Simulation summary

α-RbN3 (space group I4/mcm) by HSE06, on r2SCAN+rVV10's cells => change in the HSE06 band gap for 1% of stretch in the plane 25.5 meV